DFT results

monoclinic HfO$_{2}$($\bar{1}$11) hydroxylated to 2.3 bridged and 2.3 terminal OH groups/nm², surface Hf atom (bonded to 6 O, and to O of the adsorbate; 1.6 Å below the adsorbate-free surface's top heavy atom) beside the adsorbed product of the step O-H* + VOCl3 → O-VOCl2* + HCl, adsorbed at an areal density of 0.76/nm² by r²SCAN on r²SCAN+rVV10 geometries (remark: the product may have lower forms) → Bader charge of Hf (ground state) 2.67 e, Bader charge of Hf (with the core hole, counting its charge) 2.83 e
α-Al$_{2}$O$_{3}$(0001) with mixed termination after chlorination, 5.1 terminal Cl and 5.1 bridging OH per square nanometre, Hf atom (in C9H24HfN3; bonded to 3 N, and to 2 Cl and O of the surface) of the adsorbed product of the step O-H* + Hf(NEtMe)4 → O-Hf(NEtMe)3* + HNEtMe, adsorbed at an areal density of 0.73/nm² by r²SCAN on r²SCAN+rVV10 geometries (remark: the product may have lower forms) → Bader charge of Hf (ground state) 2.41 e, Bader charge of Hf (with the core hole, counting its charge) 2.38 e, adsorbate's gain of Bader electrons with the core hole (which overstates the charge transfer) 0.44
bare Ta(110), Hf atom (bonded to 4 Cl, and to 2 Ta of the surface) of intact adsorbed HfCl4, coverage 0.81 per nm² by r²SCAN on r²SCAN+rVV10 geometries (remark: partly dissociated, with a bond stretched by over 18%) → Bader charge of Hf (ground state) 1.33 e, Bader charge of Hf (with the core hole, counting its charge) 0.88 e, adsorbate's gain of Bader electrons with the core hole (which overstates the charge transfer) 1.33
wurtzite AlN, Hf–Ga complex (Hf$_{\mathrm{Al}}$–Ga$_{\mathrm{Al}}$), charge +1, atom: Hf with 5 N at 2.02 to 2.91 Å, part of the defect by DFT (r2SCAN) → Bader charge of Hf (ground state) 2.25 e